Computed values

Crystal	Symmetry	System	Method	Remark	Result
BiIn2GaS6	P2_1/m	-	r²SCAN+SOC	-	undoped conductivity over relaxation time (best conducting, 900 K) 0.00015 ×10¹⁸ per Ω m s; undoped conductivity over relaxation time (second, 900 K) 3.9e-05 ×10¹⁸ per Ω m s; undoped conductivity over relaxation time (third, 900 K) 2.5e-05 ×10¹⁸ per Ω m s
V2Rh3Pt4	C2/m	-	r2SCAN	-	mean spins by Hirshfeld partitioning (V) 0.77 μB
SrAuGa2Al	Imm2	197Au Mössbauer spectrum	r2SCAN	-	quadrupole splitting (Au) -1.01 mm/s; field gradient Vzz (Au) -9.50 ×10²¹ V/m²; field gradient's asymmetry (Au) 0.08
La6Ru2Au	C2/m	197Au Mössbauer spectrum	r2SCAN	-	quadrupole splitting (Au) 2.34 mm/s; field gradient Vzz (Au) 21.4 ×10²¹ V/m²; field gradient's asymmetry (Au) 0.43
CoRh3Ir4	C2/m	-	r²SCAN+SOC	-	orbital moments (spins along [−0.17 0 1], Co) 0.082 μB
Sm3IrO7	Pm	-	r2SCAN	-	field gradient Vzz (Ir) 27.7 ×10²¹ V/m²; field gradient's asymmetry (Ir) 0.82; quadrupole coupling size (Ir) 546 MHz; highest NQR line (Ir) 302 MHz
MoPt6Ga	P4/mmm	-	r2SCAN	-	Curie temperature 205 K; magnon bandwidth 221 meV
zirconium disilicide (010) (Cmcm)/Ca3BN3(110) (P4/mmm)	-	-	r²SCAN+rVV10	-	interface dipole 2.71 eV
BaAu2SnSe3S	P1	-	HSE06+SOC	-	undoped Seebeck coefficient with scattering by density of states (600 K) -88 μV/K
calcium manganate	R-3	-	r²SCAN+SOC	-	orbital moments (spins along c, Mn) -0.014 μB; orbital moments (spins along a, Mn) -0.015 μB
PtAl(111) (P2_13) deposited on CaMg2Sb2(0001) (P-3m1)	-	-	r²SCAN+rVV10 with HSE06 band edges	this method failed a lab check: a barrier's change between two metals on one substrate	electron barrier 0.55 eV; hole barrier 0.63 eV
ZrFe4P2	P4_2/mnm	-	r2SCAN	-	lowest plasmon 20.18 eV; width of hyperbolic range 0.00 eV
Ba8RhAgAu2	P2/m	-	r2SCAN	-	quadrupole coupling size (Au) 83.6 MHz; highest NQR line (Au) 42.4 MHz
aluminum(111)–α-silicon nitride-type silicon nitride (10−10) interface	-	-	r²SCAN+rVV10	this method failed its lab check	work of separation 2.05 J/m²; work of adhesion (at most twice the metal's surface energy) 2.05 J/m²; contact angle 30 degrees
NaBa2Cu3S5	C2/m	on the r2SCAN structure	G0W0@HSE06	-	calculated band gap 2.3 eV
Pt2AgIn	Cmmm	-	r2SCAN	-	field gradient Vzz (Pt) 15.8 ×10²¹ V/m²; field gradient's asymmetry (Pt) 0.54
barium metaniobate	Pbam	V_Nb, in the growth that favours it most	r²SCAN with HSE06 band edges	-	formation energy with Fermi level at valence band top (charge +3) 3.01 eV; formation energy with Fermi level at valence band top (charge +2) 3.71 eV; formation energy with Fermi level at valence band top (charge 0) 5.88 eV; formation energy with Fermi level at valence band top (charge -1) 7.74 eV; formation energy with Fermi level at valence band top (charge -2) 9.77 eV; formation energy with Fermi level at valence band top (charge -3) 11.70 eV
La2FeAgC	P4/mmm	-	r²SCAN+SOC	-	magnetic anisotropy energy -0.15 meV per magnetic atom
Hf4Co3Ir	R-3m	193Ir Mössbauer spectrum	r2SCAN	-	quadrupole splitting (Ir) -0.32 mm/s; field gradient Vzz (Ir) -2.10 ×10²¹ V/m²; field gradient's asymmetry (Ir) 0.00
C6H6N4O3Pb	P-1	Cl_O, site 2i at 0.21 0.11 0.02, in equilibrium with the phases into which the crystal would decompose	r²SCAN+rVV10 with HSE06 band edges	further charges may be stable	formation energy with Fermi level at valence band top (charge +1) -0.51 eV
K2Pd3US6	Fmmm	-	r2SCAN	-	sizes of spin moments (with spin-orbit coupling, U) 1.66 μB; net spin moment (with spin-orbit coupling) 1.89 μB per formula unit
LaSc2Fe	P4/mmm	-	r²SCAN+SOC	-	magnetic anisotropy constant 0.18 MJ/m³; magnetic anisotropy energy 0.10 meV per magnetic atom
potassium hexahydroxoplumbate(IV)	R-3	K_i, in equilibrium with the phases into which the crystal would decompose	r²SCAN with HSE06 band edges	-	formation energy with Fermi level at valence band top (charge +1) -0.98 eV
Co2Pt	Immm	-	r²SCAN+SOC	-	orbital moments (spins along c, Pt) 0.103 μB; orbital moments (spins along b, Pt) 0.104 μB
NiRuRhIr	R3m	-	r²SCAN+SOC	-	orbital moments (spins along c, Ru) 0.006 μB; orbital moments (spins along c, Rh) 0.010 μB; orbital moments (spins along c, Ir) 0.002 μB; orbital moments (spins along a, Ni) 0.034 μB
CuGa2AsSe2	I-4m2	V_Se	DD-RSH-CAM	further charges may be stable	transition level above valence band (0/-2) 1.05 eV; transition level below conduction band (0/-2) 0.14 eV
Sc2CoSb	P2_1/m	-	r2SCAN	-	field gradient's asymmetry (Co) 0.06
palladium tetrafluoride (100) (Fdd2)/silica(10-10) (P3_221) junction	-	-	r²SCAN+rVV10 with HSE06 band edges	-	valence offset (film less substrate) 0.47 eV; conduction offset (film less substrate) -4.45 eV
gallium sesquisulfide	R-3m	-	r²SCAN+SOC	The undoped crystal's own electrons and holes change the coefficient by 10 μV/K or more up to 10¹⁹ per cm³ at 600 K and up to 10²⁰ at 900 K, and the second set's often at heavier doping and lower temperature too. Those values, of which some even have their sign reversed, hang on the gap, and on giving electrons and holes the same relaxation time. r2SCAN usually makes a gap too narrow. HSE06 gives these bands a gap of 1.01 eV	undoped Seebeck coefficient (c, 300 K) 56 μV/K
Mg3Ag2Au2	C2/m	197Au Mössbauer spectrum	r2SCAN	-	quadrupole splitting (Au) -0.53 mm/s; field gradient Vzz (Au) -4.96 ×10²¹ V/m²; field gradient's asymmetry (Au) 0.20
aluminum tetraoxycarbide	Cmc2_1	-	r2SCAN	signs depend on the cell's orientation	ions' part of the Pockels coefficient (r51) -0.09 pm/V; ions' part of the Pockels coefficient (r13) -0.46 pm/V; ions' part of the Pockels coefficient (r42) 0.04 pm/V
Cr2HfS4	C2/m	-	r²SCAN+SOC	-	magnetic anisotropy constant 0.22 MJ/m³; magnetic anisotropy energy 0.087 meV per magnetic atom; magnetic anisotropy field 0.82 T; magnetic hardness parameter 0.79; bound on the energy product 87 kJ/m³